Calculated properties

At the optB88-vdW//rev-vdW-DF2 level, adsorbed layer of N atoms on Ni(111) (0.85 nm² of surface per periodic cell) (remark: not checked against measurements) shows an average formation energy per adsorbed species at 1.2 per square nanometre, relative to N2 in the gas phase of -0.22 eV, an average formation energy per adsorbed species at 4.7 per square nanometre, relative to N2 in the gas phase of -0.20 eV, an average formation energy per adsorbed species at 7.1 per square nanometre, relative to N2 in the gas phase of -0.06 eV and an average formation energy per adsorbed species at 18.9 per square nanometre, relative to N2 in the gas phase of 1.37 eV.
At the RPBE//rev-vdW-DF2 level, an adlayer of IrCp on Ir(211) (1.09 nm² of surface per periodic cell) (remark: not checked against measurements) shows an adsorbate formation energy averaged over the layer, 0.9 nm⁻², with chemical potentials set by Ir(s), CH4(g) and H2(g) of 5.22 eV, an adsorbate formation energy averaged over the layer, 1.8 nm⁻², with chemical potentials set by Ir(s), CH4(g) and H2(g) of 5.35 eV, an adsorbate formation energy averaged over the layer, 2.7 nm⁻², with chemical potentials set by Ir(s), CH4(g) and H2(g) of 5.71 eV and an adsorbate formation energy averaged over the layer, 3.7 nm⁻², with chemical potentials set by Ir(s), CH4(g) and H2(g) of 6.29 eV.
At the RPBE//rev-vdW-DF2 level, adsorbed layer of Cl atoms on Mo(111) (1.2 nm² of surface per periodic cell) (remark: the surface itself rearranges) shows an average formation energy per adsorbed species at 11.6 per square nanometre, relative to Cl2 in the gas phase of -1.82 eV, an average formation energy per adsorbed species at 12.5 per square nanometre, relative to Cl2 in the gas phase of -1.68 eV, an average formation energy per adsorbed species at 13.3 per square nanometre, relative to Cl2 in the gas phase of -1.51 eV and an average formation energy per adsorbed species at 15.0 per square nanometre, relative to Cl2 in the gas phase of -1.23 eV.
At the RPBE//rev-vdW-DF2 level, OH-covered Co/Si-terminated CoSi2(110) (1.21 nm² of surface per periodic cell) (remark: not checked against measurements; the surface itself rearranges; may be far too high, as forms that rebuild the surface were set aside) shows a mean energy of formation per adsorbate from H2O(g) and H2(g) at 14.0 per nm² of -0.31 eV.